Computed values

L10 MnAl, -0.5% uniaxial strain along [100] by PBEsol (remark: without LO-TO splitting) => maximum zone-center phonon frequency (no LO-TO splitting) 344 1/cm
monoclinic HgGa2PbCl4 (space group C2/m, monoclinic) by PBEsol (remark: without LO-TO splitting) => maximum zone-center phonon frequency (no LO-TO splitting) 208 1/cm